Simulation summary

Formula; Space group; Case; Functional; Remark; Result
tetragonal Ni3Co3Fe2; P-4m2, no. 115; -; MEAM (force field); -; V/N 11.3 Å^3/atom
Ta3MoS7Se; P3m1; -; r²SCAN+D3(BJ); -; "crystal density 6.715 g/cm3; average nearest-neighbour interatomic distance 2.461 Å; lattice parameter along the a axis 3.302 Å; lattice constant c 24.68 Å; average Ta-site bond length (6 nearest neighbors) 2.462 Å"
tetragonal perovskite lead titanate; -; -; GGA-PBE; doubtful: it relaxed to a cell whose proportions differ from the given one's by over 8%; average electron effective mass 0.94 m₀
trigonal lanthanum lutetium oxide; P3m1, no. 156; shear strain of +4.5% between the [0001] and [1-100] directions; GGA-PBE; -; "average nearest-neighbour interatomic distance 2.268 Å; shortest O–neighbor distance in the first coordination shell 2.141 Å; maximum first-shell O–neighbour separation r_max 3.154 Å"